Calculations on a free-standing (100) slab of monoclinic (P21/c) Hf<sub>0.5</sub>Zr<sub>0.5</sub>O<sub>2</sub> with 6 cation layers (Hf and Zr ordered in alternating planes, 1 × (O → 2 F) per face per 27 Å² surface cell) with PBEsol on r²SCAN+rVV10 geometries (remark: not checked against measurements) yield a vacuum-level difference ΔE<sub>vac</sub> between the two sides (absolute value) of 0.01 eV.